{"formula": "the reaction HCl* + O* → OH* + Cl* on Rh(211)", "xc": "harmonic transition-state theory on rev-vdW-DF2", "remark": "this method missed its lab check on barriers; a reactant or product has no intact minimum", "log₁₀(k_−1/s⁻¹), reverse step, per site with θ = 1 for each reacting adsorbate, T = 300 °C": -2.8}
{"formula": "an isolated pair of neutral Ca and Bi atoms", "case": "lowest electronic state found, head-on collision, by centre-of-mass energy", "xc": "scalar-relativistic LDA", "remark": "not checked against measurements; lacks spin-orbit coupling, which matters here", "r_min at 1 eV [Å]": 2.150, "r_min at 3 eV [Å]": 2.008, "r_min at 10 eV [Å]": 1.766, "r_min at 30 eV [Å]": 1.493, "r_min at 100 eV [Å]": 1.179}
{"formula": "wurtzite AlN", "sg": "P63mc", "case": "Ni on Al's site, in its lowest form at each charge", "xc": "hybrid DFT (HSE06)", "remark": "not checked against measurements", "relaxation volume ΔV_rel of the 0 charge state [Å^3]": 1.4, "slope of the defect formation energy versus biaxial strain in the (001) plane (tensile positive) for charge state 0 [meV/%]": -21, "∂E_form/∂ε for [100] uniaxial loading with free lateral relaxation, tensile strain positive, charge 0 [meV/%]": -8}
{"formula": "wurtzite AlN doped with Y (25% of all cation sites), with the dopants restricted to alternating c-planes", "case": "stress-free, Al36Y12N48 cell, single domain", "xc": "DFT (r2SCAN)", "remark": "the same calculation in r2SCAN+rVV10 missed its lab check", "d33 piezoelectric coefficient [pm/V]": 7.9, "d31 piezoelectric coefficient [pm/V]": -3.5, "d15 piezoelectric coefficient [pm/V]": -7.5, "effective piezoelectric coefficient d33,f of a clamped film along c [pm/V]": 5.02}
{"formula": "InGaZnO4 (amorphous, low density, 4.75 g/cm³)", "case": "Ga atom (bonded to 4 O; 3.60 Å from the defect) at an O vacancy holding one H (charge -1; as H on metal; the missing O was bonded to 2 In and 1 Zn; nearest metals In at 2.1 Å, In at 2.1 Å, Zn at 2.2 Å, Zn at 2.7 Å and Zn at 3.6 Å)", "xc": "HSE06 on r2SCAN geometries", "remark": "such values missed their lab check; a learned potential made the glass; metals trap two of the electrons, and in HSE06 such forms are almost never as stable as charge +1", "gallium-71 quadrupolar coupling C_Q [MHz]": 22.4}
{"formula": "clean Si(001)-(2×1) with one P atom in the nearest equivalent top-layer site not bonded to the reaction site", "case": "reaction AsH3(g) → AsH2* + H* (dissociative adsorption) at the two atoms of one dimer (bare Si and bare Si), 2.36 nm² cell", "xc": "RPBE//r2SCAN+rVV10", "remark": "not checked against measurements; the adsorbed state is at another site", "reactant adsorption energy (negative if bound) [eV]": -0.46}
{"formula": "amorphous Al2O3 with 7.2 OH per nm²", "case": "reaction [C6H4N3]* + Mo(CO)6 → [C6H4N3]Mo(CO)5* + CO at a full inhibitor layer of benzotriazole (bound by benzotriazole + OH* → C6H4N3* + H2O; 3.6 per nm²), less one molecule per cell,, 1.11 nm² cell", "xc": "r2SCAN+rVV10", "remark": "an unconfirmed saddle; one patch of a glass that a learned potential made; the slab has a lower form", "Mo–N distance of the forming or breaking bond in the activated complex [Å]": 2.88, "Mo–C distance of the forming or breaking bond in the activated complex [Å]": 2.78}
{"formula": "Br_Nb defect 4.1 Å beneath the Si-terminated (10-12) surface of NbSi2", "case": "Br relaxes off the site", "xc": "BEEF-vdW on rescaled rev-vdW-DF2 geometries", "remark": "the same calculation in rev-vdW-DF2 missed its lab check on pure metals; a host atom moved far off its site", "substitution energy of Br for Nb (Br referenced to gas-phase HBr minus ½ H2, Nb to solid Nb) [eV]": 6.14}
{"formula": "a-GaZnO (Ga:Zn = 1:1)", "case": "Zn atom (neighbours O at 1.94, 1.98 and 2.01 Å; H at 1.70 Å; nearest metal Ga at 2.81 Å; 1.7 Å from the defect) at an O vacancy holding two H (charge 0; as two H on metals; the missing O was bonded to 2 Ga and 1 Zn; nearest metals Ga at 1.8 Å, Zn at 1.9 Å, Ga at 2.2 Å, Zn at 3.2 Å and Ga at 3.2 Å)", "xc": "r2SCAN ΔSCF", "remark": "not checked against measurements; a learned potential made the glass", "ΔEB(Zn 2p) with respect to the pristine-film Zn average [eV]": 0.05}
{"formula": "α-quartz SiO2", "sg": "P3221", "case": "F on O's site next to P on Si's site, charge -2", "xc": "DFT (r2SCAN)", "Bader partial charge q on one oxygen atom lying 5.7 Å from the defect center [e]": -1.60}
{"formula": "bare Ru(0001)", "case": "Cl atom (in Cl2Si; bonded to Si, and to Ru of the surface) of reacted SiH2Cl2 (split into Cl2Si (on Ru) and 2 × H (on Ru)), coverage 0.99 per nm²", "xc": "PBEsol ΔSCF on r2SCAN+rVV10 geometries", "remark": "its lab check passed, but had no case like this; other products may be lower", "BE(Cl 2p3/2) relative to the Fermi edge with single-line experimental calibration [eV]": 198.87}
{"formula": "single gas-phase pair of neutral I and Re atoms", "case": "lowest electronic state found, relative to the separate atoms", "xc": "scalar-relativistic ωB97M-V", "remark": "not checked against measurements", "interaction energy ΔE_int at 0.9 Å [eV]": 496.4, "interaction energy ΔE_int at 1 Å [eV]": 317.7, "interaction energy ΔE_int at 1.1 Å [eV]": 206.5}
{"formula": "Al3Sc (L12, Cu3Au structure type), Σ5 (210)[001] symmetric tilt GB, S on Al site", "case": "one solute atom per 1.12 nm²", "xc": "DFT-PBEsol", "remark": "not checked against measurements", "change in Griffith work of interfacial separation per solute atom (Rice-Wang, negative if embrittling), solute at the energetically preferred site on either fracture surface [eV]": -1.20}
{"formula": "dissociation of adsorbed CH3CH2CH2 into CH3CH2CH* and H* on Al-terminated Al3Ti(110)", "xc": "r2SCAN+rVV10//rev-vdW-DF2", "remark": "the same calculation in rev-vdW-DF2 missed its lab check", "forward barrier Ea,fwd, referenced to the adsorbed reactant [eV]": 0.98}
{"formula": "zinc blende Si0.5Ge0.5", "case": "Mn at the Si position (Mn(Si)), an ordered alloy, in its lowest form at each charge", "xc": "DD-r2SCAN", "remark": "not checked against measurements", "relaxation volume ΔV_rel of the 0 charge state [Å^3]": 5.2, "minimum dE_f/dε over defect orientations for biaxial tensile strain in the (001) plane, charge state 0 [meV/%]": -77, "upper bound over defect orientations of the formation energy change per unit tensile biaxial strain in the (001) plane, defect charge 0 [meV/%]": -17, "rate of change of the formation energy with uniaxial-stress tensile strain along [110], q = 0, lowest value over orientations [meV/%]": -37, "highest slope of formation energy vs. tensile strain among defect orientations, uniaxial stress along [110], charge 0 [meV/%]": -8}
{"formula": "single gas-phase pair of neutral Al and Cu atoms", "case": "lowest electronic state found, classical scattering by the repulsive part of the potential, by centre-of-mass energy", "xc": "scalar-relativistic MP2", "remark": "not checked against measurements", "momentum transfer cross-section σmt at a collision energy of 100 eV [Å²]": 2.85, "momentum transfer cross-section σmt at a collision energy of 300 eV [Å²]": 1.73, "momentum transfer cross-section σmt at a collision energy of 1000 eV [Å²]": 0.844, "momentum transfer cross-section σmt at a collision energy of 3000 eV [Å²]": 0.389}
{"formula": "Al_ad on free-standing ML GaS", "xc": "r2SCAN+rVV10", "remark": "such values missed their lab check", "(+1/+2) level relative to the valence band maximum [eV]": -0.61, "(+1/+2) level's depth below the conduction band minimum [eV]": 3.41, "(+2/+1) charge transition level relative to the vacuum level [eV]": -7.10, "(0/+1) level relative to the valence band maximum [eV]": 2.12, "(0/+1) level's depth below the conduction band minimum [eV]": 0.68, "(+1/0) charge transition level relative to the vacuum level [eV]": -4.37}
{"formula": "the aqueous oxidation of the Si-H bond of Si(OH)2F-H by H2O2", "case": "3 further explicit waters, etchant at 1 mol/L, multistep oxidation", "xc": "LC-ωPBE-D3(BJ)/SMD//B3LYP-D4", "remark": "this method missed its lab check", "activation free energy at 25 °C (largest rise from the reactants or any earlier minimum) [kJ/mol]": 120.6, "decadic logarithm of the Eyring–Polanyi rate per bond in s⁻¹ at 25 °C with etchant at 1 mol dm⁻³": -8.3}
{"formula": "gas-phase dissociation Sb(vinyl) → Sb + C2H3", "xc": "ωB97M-V//ωB97X-D3(BJ)", "remark": "not checked against measurements", "0 K bond dissociation energy [eV]": 2.51}
{"formula": "gas-phase EI fragmentation HCOCl + e⁻ → [CHCl]⁺ + O + 2e⁻", "xc": "B2GP-PLYP-D3(BJ)//ωB97X-D3(BJ)", "remark": "not checked against measurements", "thermochemical threshold Eth(0 K) [eV]": 16.76}
{"formula": "reaction ZrH4(g) + e⁻ → ZrH3⁻(g) + H(g)", "xc": "PBE0-D3(BJ)//ωB97X-D3(BJ)", "remark": "not checked against measurements; a ground state's spin is unsure", "thermochemical threshold Eth(0 K) [eV]": 2.16}
{"formula": "unsupported (111) nanosheet comprising 2 cationic layers of m-ZrO2 (P21/c)", "case": "with 4 × (O replaced by 2 F) on each face per 49 Å² cell", "xc": "PBEsol on r2SCAN+rVV10 geometries", "remark": "not checked against measurements", "γ_surf (mean of both faces, relative to the crystal and free HF and H2O at 0 K) [J/m²]": -0.71, "ΔE vs. bulk m-phase (P21/c) and free HF and H2O at 0 K [meV per cation]": -551.1, "energy of the exchange reaction between the bare film and HF, evolving H2O, per O replaced by 2 F (negative if exothermic) [eV]": -1.520, "absolute electrostatic potential energy difference between the vacuum regions on either side of the slab [eV]": 0.00}
{"formula": "InP (F-43m) with Sn replacing 1.56% of the In atoms (3.1×10²⁰ cm⁻³)", "case": "periodic array of neutral dopants, at the undoped r2SCAN+rVV10 lattice", "xc": "DFT (r2SCAN)", "remark": "not checked against measurements", "change in Fermi level penetration into the conduction band caused by the spin–orbit interaction (undoped host, rigid-band model, matched electron concentration) [eV]": -0.002}
{"formula": "gas-phase dissociation NiCl2(NCMe)⁺ → NiCl(NCMe)⁺ + Cl", "case": "NCMe: acetonitrile", "xc": "ωB97M-V//ωB97X-D3(BJ)", "remark": "not checked against measurements; spin-contaminated", "energy change on dissociation at 0 K [eV]": 1.22}
{"formula": "a-InZnO (In:Zn = 1:1)", "case": "O atom (bonded to 2 In and 2 Zn; 3.24 Å from the defect) at interstitial H (charge +1; as a hydroxyl; nearest metals Zn at 2.3 Å, Zn at 2.5 Å, In at 2.7 Å, Zn at 2.7 Å and In at 2.9 Å)", "xc": "HSE06 on r2SCAN geometries", "remark": "such values missed their lab check; a learned potential made the glass; includes a lasting rearrangement of the glass; the sign means little, as η is near 1", "C_Q (e²qQ/h) of ¹⁷O [MHz]": -1.59}
{"formula": "cubic yttrium oxide", "sg": "Ia-3, cubic", "case": "S at the O position (S(O))", "xc": "hybrid DFT (HSE06)", "remark": "this charge state isn't settled", "shortest S–O bond length, q = +6 [Å]": 1.52, "off-center displacement of S (charge state +6) [Å]": 2.39, "shortest S–O bond length, q = +4 [Å]": 1.61, "off-center displacement of S (charge state +4) [Å]": 2.20, "shortest S–O bond length, q = +2 [Å]": 1.70, "off-center displacement of S (charge state +2) [Å]": 1.26}
{"formula": "beta-Ga2O3", "sg": "C2/m", "case": "interstitial Ga, net spin 0 μB at charge +3 and 1 μB at charge +2", "xc": "hybrid DFT (HSE06)", "remark": "one charge is never the lowest (negative U); from an extrapolated curve; such values missed their lab check", "Franck–Condon relaxation energy in charge state +2 after a vertical transition from charge state +3 [eV]": 1.43, "electron–phonon coupling strength (Huang–Rhys factor) in charge state +2, from the geometry of charge state +3": 37}
{"formula": "gas-phase DEA channel CH3CHFCH3 + e⁻ → CH3CHF + CH3⁻", "case": "parent molecule: 2-fluoropropane", "xc": "r2SCAN-D4//ωB97X-D3(BJ)", "remark": "not checked against measurements", "thermochemical threshold Eth(0 K) [eV]": 3.63}
{"formula": "single Ru adatom on 1L-WSe2", "case": "unreacted with the surface", "xc": "DFT-PBEsol", "remark": "the same calculation in r2SCAN+rVV10 missed its lab check", "adatom adsorption energy vs. free atom, sign chosen so that positive means bound [eV]": 3.07}
{"formula": "HfI2* on Hf/N-terminated HfN(100)", "xc": "rev-vdW-DF2", "remark": "this method missed its lab check", "formation energy (reference species: Hf(s), HI(g), H2(g)) [eV]": -4.14}
{"formula": "gas-phase reaction ZnMe → Zn + Me", "xc": "CCSD(T)//PBE0-D3(BJ)", "bond dissociation enthalpy at 298 K [kJ/mol]": 68.2}
{"formula": "vacancy of B beside a vacancy of N in free-standing monolayer h-BN", "xc": "r2SCAN+rVV10 + SOC", "remark": "an unsure charge correction; such values missed their lab check", "(-2/-1) level relative to the valence band maximum [eV]": 5.85, "(-1/-2) charge transition level relative to the vacuum level [eV]": -0.19}